{"formula": "gaseous BMe(AsH3)", "case": "name: (arsine)(methyl)boron", "xc": "ωB97M-V//ωB97X-D3(BJ)", "remark": "not checked against measurements; a ground state's spin is unsure; the ion is at best metastable", "AEA [eV]": 0.00}
{"formula": "amorphous InGaZnO4 generated with a cooling rate of 3 K/ps", "case": "O atom (bonded to 2 In, 1 Ga and 1 Zn; 2.81 Å from the defect) at interstitial H (charge -1; as H on metal; nearest metals In at 1.9 Å, In at 2.0 Å, Ga at 2.7 Å, Ga at 2.8 Å and Zn at 3.0 Å)", "xc": "r²SCAN", "remark": "not checked against measurements; a learned potential made the glass; usually not the lowest form at this charge; without the cell's charged background, about 0.2 eV higher per unit of positive charge; with the core hole its sign may differ", "O 1s binding energy shift without final-state effects, relative to the O average in the defect-free film [eV]": 0.03, "change in the atom's initial-state O 1s binding energy on introducing the defect [eV]": -0.02}
{"formula": "ditungsten nitride (W2N)", "sg": "I4_1/amd, no. 141", "case": "Ti_i migration", "xc": "PBEsol on r2SCAN geometries", "remark": "not checked against measurements; the host's order may not be its lowest; a lower, disordered structure isn't counted", "activation energy for migration in the [100] direction [eV]": 1.23, "migration energy for three-dimensional diffusion [eV]": 1.51, "highest saddle-point energy along the Ti diffusion path relative to bulk Ti [eV]": 6.53}
{"formula": "substrate-free HfO2 film 5 cation layers thick, cut parallel to the (-111) plane of the monoclinic P21/c crystal", "case": "with 4 NH in place of 4 O per face in a 44 Å² surface unit cell", "xc": "r2SCAN on r2SCAN+rVV10 geometries", "remark": "not checked against measurements; sensitive to the arrangement of H", "magnitude of the vacuum-level offset between the two faces [eV]": 0.00}
{"formula": "amorphous indium gallium zinc oxide with an atomic ratio of In:Ga:Zn = 2:1:3", "case": "O atom (bonded to 1 In and 2 Zn; 3.97 Å from the defect) at interstitial H (charge -1; as H on metal; nearest metals Ga at 1.7 Å, Zn at 2.0 Å, Zn at 2.4 Å, Zn at 2.8 Å and Zn at 3.2 Å)", "xc": "LAK on r2SCAN geometries", "remark": "such values missed their lab check; a learned potential made the glass; usually not the lowest form at this charge", "NQCC C_Q for ¹⁷O [MHz]": 5.07}
{"formula": "gaseous Fe(CO)3(PH3)⁺", "case": "doublet, cation of: tricarbonyl(phosphine)iron", "xc": "B2GP-PLYP-D3(BJ)//ωB97X-D3(BJ)", "remark": "a ground state's spin is unsure", "relative electronic energy of the quartet state (doublet = 0) [eV]": 0.33}
{"formula": "C2H6* → C2H5* + H* on Ni(111)", "xc": "rev-vdW-DF2", "carbon-hydrogen distance in the activated complex (bond being broken) [angstrom]": 1.59, "ν‡ (magnitude of the imaginary frequency, fixed slab) [cm⁻¹]": 881, "q_Bader(ads) at the TS [e]": -0.11, "ΔE_ZPE‡ for the forward reaction [eV]": -0.15}
{"formula": "SiClF2* → SiClF* + F* on the Mo/Si-terminated (110) surface of tetragonal MoSi2", "xc": "RPBE//rev-vdW-DF2", "activation energy from the adsorbed reactant [eV]": 0.77}
{"formula": "diplatinum silicide (Pt2Si)", "sg": "I4/mmm, no. 139", "case": "(211)-oriented surface, outer planes as cut: Si/Pt/Pt/Si at depths of 0.0/0.4/1.3/1.7 Å, axes: 4.0 × 4.0 × 6.0 Å", "xc": "optB88-vdW//rev-vdW-DF2", "remark": "not checked against measurements", "surface energy (at mid-range chemical potentials) [J/m²]": 1.75}
{"formula": "the gas-phase dissociative ionization e⁻ + SiCl → Si + Cl⁺ + 2 e⁻", "xc": "B2GP-PLYP-D3(BJ)//ωB97X-D3(BJ)", "remark": "not checked against measurements", "thermochemical reaction threshold ΔE(0 K) [eV]": 17.22}
{"formula": "the gas-phase reaction Si(OEt)4 + NH3 → Si(NH2)(OEt)3 + EtOH", "xc": "transition-state theory on ωB97M-V//PBE0-D3(BJ)", "remark": "not checked against measurements; the barrier from the reactants' complex may be much higher", "log10 of the effective first-order rate constant in s⁻¹ for 100 Pa of coreactant at 200 °C": -11.3, "log10 of the effective first-order rate constant in s⁻¹ for 100 Pa of coreactant at 300 °C": -9.0, "log10 of the effective first-order rate constant in s⁻¹ for 100 Pa of coreactant at 400 °C": -7.3}
{"formula": "dissociation of adsorbed SiCl2F2 into adsorbed SiClF2 and an adsorbed Cl atom on Si-terminated MnP-type RhSi(011) (axes b < a < c)", "xc": "harmonic transition-state theory on RPBE//rev-vdW-DF2", "log10 of the reverse rate constant in s⁻¹ at 300 °C, per site at unit coverages": -5.2, "reactive sticking coefficient at 300 °C (log10)": -14.9}